Simulation summary

Calculations on tetragonal ordered AgAl0.5Ga0.5S2 [No. 82] with r2SCAN (remark: without LO-TO splitting) yield a top zone-centre optical mode of 433 1/cm.
Calculations on monoclinic CoPt2Ni [No. 10] (+1.2% (001) biaxial strain) with r2SCAN yield a unit cell dimension a of 4.584 Å, a lattice parameter b of 2.741 Å, a cell length c of 4.649 Å, a mass density of 15.41 g/cm^3, a mean nearest-neighbour (NN) spacing of 2.632 Å and a shortest Pt–neighbor distance in the first coordination shell of 2.632 Å.
Calculations on orthorhombic Ta2TiMoSi4 [No. 25] with r2SCAN yield a unit cell dimension a of 3.003 Å, a lattice parameter b of 7.993 Å, a mass density of 8.396 g/cm^3 and a mean nearest-neighbour (NN) spacing of 2.608 Å.
With HSE06, we obtain for tetragonal TiAg2Zn [No. 139] a DOS within ~0.2 eV of E_F of 0.385 states/eV per atom and a mean Fermi velocity ⟨v_F⟩ of 5.340 10⁵ m/s.